triclinic Tl$_{2}$GeSe$_{3}$ [P$\bar{1}$], sulfur dopant on a selenium site (S$_\text{Se}$) (site 2 of 3), 1 out of 18 by PBEsol -> substitution energy -0.09 eV
rhombohedral BeCd$_{2}$Zn$_{5}$Te$_{8}$ [R3m] by MS1 -> calculated widest gap near the Fermi level 1.187 eV, calculated gap between filled and empty levels 1.187 eV